{"compound": "the gas-phase dissociative electron attachment e⁻ + InH2(NHtBu) → InH2⁻ + NHtBu", "method": "PBE0-D3(BJ)//ωB97X-D3(BJ)", "remark": "not checked against measurements", "thermodynamic threshold (T = 0 K) [eV]": 1.57}
{"compound": "CHNH2 adsorbed on Ru/Si-terminated CsCl-type RuSi(110)", "method": "rev-vdW-DF2", "net charge of the adsorbed species by Bader analysis [e]": 0.08, "change in work function due to adsorption of one adsorbate per 0.97 nm² [eV]": -1.15, "highest-frequency harmonic mode of the adsorbate [cm^-1]": 3480}
{"compound": "tin-doped Hf0.5Zr0.5O2, orthorhombic, space group Pbcn (No. 60), 12.5% cation-site doping", "system": "cell and ions relaxed to zero stress, single Hf14Zr14Sn4O64 SQS cell", "method": "r2SCAN+rVV10", "remark": "not checked against measurements", "short lattice constant of the pseudocubic cell [Å]": 4.936, "median of the three pseudocubic lattice parameters [Å]": 5.199, "long-axis lattice parameter of the pseudocubic cell [Å]": 5.683}
{"compound": "transition state of the gas-phase protolysis Rh(C2H4)2Cp + HCl → Rh(C2H4)2Cl + CpH", "system": "on the singlet potential energy surface", "method": "ωB97X-D3(BJ)", "breaking Rh–C bond length [Å]": 2.22, "Rh-C Mayer bond order (breaking bond)": 1.83, "breaking H–Cl bond length [Å]": 1.85, "H-Cl Mayer bond order (breaking bond)": 0.33, "Rh-Cl distance (forming bond) [Å]": 3.35, "Mayer bond order of the incipient Rh···Cl bond": 0.19}